First-principles data

We ran WC on Ru1 Zn1 Zr1 (space group P-62m) and found that its calculated electronic band gap is 0.0 eV.

We ran GGA-PBEsol on Mo1 Ni2 Pt1 (space group I-4m2) and found that its stiffness matrix element C13 is 223.1 GPa, its stiffness matrix element C33 is 400.7 GPa, its stiffness matrix element C44 is 147.6 GPa, its polarization-averaged intraband plasma energy is 4.139 eV, its ω_p (basal plane) is 4.706 eV and its Drude plasma energy ħω_p along the c axis is 2.665 eV.

We ran optPBE-vdW on As1 O5 Ta1 (space group P4/nmm) and found that its mean atomic volume is 13 Å^3/atom.

When Si1 Y2 (space group R-3m) is calculated with r2SCAN meta-GGA, the lowest optical-branch frequency at the BZ center (negative for an imaginary mode) is 131.9 cm-1.

We ran GGA-PBEsol on Ca1 S2 Y1 (space group P6_3/mmc) (remark: without LO-TO splitting) and found that its highest phonon wavenumber at q = 0 (without LO–TO splitting) is 298 cm-1.

When Cd1 S2 Sn1 (space group P6_3mc) is calculated with TASK, the m_e* is 0.37 m_0.

We ran r2SCAN meta-GGA on Ga1 In1 S1 Se1 (space group Pm) and found that its ω_max(Γ) of the simulation cell is 400.8 cm-1 and its mixing enthalpy with respect to P21/m InGaS2 and P21/m InGaSe2 is 6.235 meV/atom.

We ran GGA-PBEsol on B2 Nb1 Ta1 (space group Pmc2_1) and found that its bulk modulus is 290 GPa.

When δ-AuSn (space group P63/mmc) (+1% uniaxial strain along [1-100]) is calculated with SevenNet-l3i5 (machine-learned potential), the lowest optical-branch frequency at the BZ center (negative for an imaginary mode) is 36.97 cm-1.

We ran r2SCAN meta-GGA on Ca1 In2 Si2 (space group P-3m1) and found that its mean atomic volume is 24 Å^3/atom.

When Cd1 O3 Sr2 (space group Imm2) (+2.4% biaxial strain in the (001) plane, other dimensions held) is calculated with GGA-PBEsol (remark: doubtful), the strain-induced change in total energy is 11.76 meV/atom.

When Sr2GeS4 (space group P21/m) is calculated with GGA-PBEsol, the heat of formation is -1.5 eV atom⁻¹.

When MgHg3ZnS5 (space group R3m) is calculated with MACE-MPA-0 (machine-learned potential) (remark: without LO-TO splitting), the highest phonon wavenumber at q = 0 (without LO–TO splitting) is 340 cm-1.

We ran GGA-PBEsol on Na1 Rb1 Te1 (space group P4/nmm) and found that its lowest optical-branch frequency at the BZ center (negative for an imaginary mode) is 51.69 cm-1, its ⟨ε_∞⟩ is 4.338, its orientation-averaged phonon thermal conductivity at 300 K is 1.389 W/m·K, its lattice contribution to the thermal conductivity normal to the c axis at 300 K is 1.552 W/m·K, its lattice thermal conductivity parallel to c (300 K) is 1.062 W/m·K and its isotopically pure lattice thermal conductivity κ_pure at 300 K, averaged over x, y and z is 1.399 W/m·K.

We ran optB88-vdW on Ag1 In1 Ni1 Pd1 (space group Pmmm) and found that its calculated electronic band gap is 0.0 eV.

When Mg4IrAgGe2 (space group P-6m2) is calculated with MACE-MPA-0 (machine-learned potential), the stiffness matrix element C44 is 32.92 GPa, the VRH Poisson's ratio is 0.303, the isotropic aggregate V_P is 4.380 km s⁻¹, the polycrystalline transverse sound velocity is 2.329 km s⁻¹ and the Debye temperature (elastic) is 292.7 K.

We ran rMS-RPBEl on Ir2RhCu (space group Pmm2) (on the lattice of Ir2RhPt) and found that its density of electronic states g(E) within roughly 0.2 eV on either side of the Fermi level is 1.104 states/eV per atom and its average electron speed at the Fermi level is 3.244 10⁵ m/s.

When Be1 Cd1 O2 (space group I-42d) (-1% uniaxial strain along [100]) is calculated with WC, the calculated electronic band gap is 1.4 eV.

We ran GGA-PBEsol on Cu2 S1 Se3 Si1 Zn1 (space group Cm) (+0.8% biaxial strain in the (001) plane) and found that its lowest optical-branch frequency at the BZ center (negative for an imaginary mode) is 64.15 cm-1.

We ran r2SCAN+SOC on Br3 Cl2 In2 Tl3 (space group Cm) (-2.4% biaxial strain in the (001) plane) and found that its calculated electronic band gap is 1.8 eV.

When Cu3 S4 V1 (space group P-43m) is calculated with optB88-vdW, the heat of formation is -0.6 eV atom⁻¹.

When S3 Sn2 Te1 (space group Pmn2_1) is calculated with r2SCAN+rVV10, the mean atomic volume is 26 Å^3/atom.

When Cd7 S2 Se3 Te2 (space group R3m) is calculated with r2SCAN meta-GGA, the unit cell dimension a is 4.369 Å, the unit cell dimension c is 75.05 Å, the mass per unit volume is 5.394 g/cc and the avg. NN distance r_NN is 2.635 Å.

As measured, MoGe2 (I4/mmm) has a = 3.313, c = 8.195 Å (β, X-ray diffraction) and a density of 8.91 g/cm³ (β, MoSi2 type, calculated from X-ray cell). We ran r2SCAN meta-GGA on beta-MoGe2 (space group I4/mmm) and found that its unit cell dimension a is 3.319 Å, its unit cell dimension c is 8.191 Å, its mass per unit volume is 8.876 g/cc, its avg. NN distance r_NN is 2.663 Å and its average distance from Mo to its 10 nearest neighbors is 2.710 Å.